Computed values

Calculations on FeRbO2 in #46 with r2SCAN+U yield a total magnetic moment per atom of 0.0 Bohr magnetons per atom.

Calculations on Al2RhRu in #123 with DFT (r2SCAN) yield a ρ_calc of 8.11 g/cm³, an atomization energy per atom of 5.71 eV/atom and a total DOS at the Fermi energy of 0.361 per eV per atom.

With r2SCAN+rVV10, we obtain for Sr5B2C4 in #83 a site magnetic moment (max.) of 0.06 μB, a magnetisation μ0M of 0.01 T, an absolute DOS spin polarization at EF of 15 % and an energy gain of the FM state over the most stable alternative spin configuration of 7 meV per magnetic atom.

Calculations on Pb4Mn19As10 in #164 with DFT (r2SCAN) yield an atomic volume of 19 Å^3/atom.

Calculations on MnSO4F in #2 with r2SCAN+U yield a site magnetic moment (max.) of 3.42 μB, a magnetisation μ0M of 0.54 T and an energy gain of the FM state over the most stable alternative spin configuration of 1.7 meV per magnetic atom.

With DFT (r2SCAN), we obtain for Nb4Ba4O11 in #123 a shear modulus μ of 88 GPa and a Young's modulus E of 223 GPa.

With DFT (r2SCAN), we obtain for Zn2AuInO4 in R-3m a formation energy from the elements of -1.4 eV/atom.

With r2SCAN+U, we obtain for W2Fe2O9 in #36 an atomic volume of 14 Å^3/atom.